Q: What does DFT-r2SCAN give for the (0 1 0) face of PdIn2 [Fddd, #70] (4.9 Å thick film)?
A: The workfunction is 4.21 eV.